First-principles data

amorphous SiO2 surface with an OH density of 4.1 nm⁻², reaction C5H13O2Si* + H* → C3H8 + C2H6O2Si* at a full inhibitor layer of trimethoxy(propyl)silane (bound by Si(nPr)(OMe)3 + H* → SiC5H13O2* + CH4O; 2.8 per nm²), 1.45 nm² surface unit cell; optB88-vdW//r2SCAN+rVV10 (remark: r2SCAN+rVV10 missed its lab check on layers' densities and losses; a higher saddle may lie on the way; one patch of a glass that a learned potential made; the slab has a lower form); activation energy Ea: 2.65 eV
otherwise H-passivated Si(001)-2×1 surface, reaction H2O(g) → OH* + H* (dissociative adsorption) at neighbouring atoms of two dimers in one row (bare Si and bare Si), surface cell area 2.36 nm²; HSE06-D3(BJ)//r2SCAN+rVV10 (remark: r2SCAN+rVV10 missed its lab check on barriers); Ea from the adsorbed state: 0.10 eV; transition-state energy relative to the separated reactants: -0.59 eV; reverse barrier: 2.19 eV